Sn substituting for Sb in Ba2SbTe5 (space group I4mm) (1 in 4) was studied in DFT (r2SCAN), where its unit-cell parameter a equals 8.345 Å, its lattice constant c equals 8.819 Å, its mean distance between the dopant and its 5 nearest neighbours equals 2.978 Å and its change in average atomic volume equals -0.194 %.